crystal  symmetry  system  method  volume [Å^3/atom]
Ag6TeSe5  P3m1  -4.5% biaxial strain in the (0001) plane  MACE-MPA-0 (machine-learned potential)  25.8